DFT results

CuAuI2 [P-4m2, tetragonal]
functional: r²SCAN
energy of mixing ΔE_mix (reference states: CuI and AuI, both in space group F-43m): 5.231 meV/atom